Calculated properties

TiCoNiSi₆ (Cm, #8) by LDA => lattice constant a 5.097 angstrom, b-axis length 5.099 angstrom, c-axis length 9.748 angstrom
Be3CdS3Se (R3m) by r²SCAN => V/N 17 Å^3/atom
Li₄Zn₃CdAs₄ (P4̄3m, #215) by PET-OMAD-S (machine-learned potential) => speed of sound (shear waves, polycrystal) 2.776 km/s, Debye temperature from elastic constants 350.7 K
MgSnZn6O8 (Cm) by GGA-PBEsol => V/N 13 Å^3/atom